{"formula": "Li9Sb2As", "sg": "Immm", "xc": "HSE06", "remark": "doubtful: it includes the strain energy of another functional's geometry", "mixing enthalpy with respect to Fm-3m Li3Sb and Fm-3m Li3As [meV/atom]": 5.247}